When C3Si2 (space group Imma) is calculated with rVV10, the formation energy is 0.45 eV/atom.